First-principles data

Ge3Sn in C2/m
functional: PBEsol
shortest bond length from Ge to its first coordination sphere: 2.439 Å
maximum first-shell bond length around germanium: 2.623 Å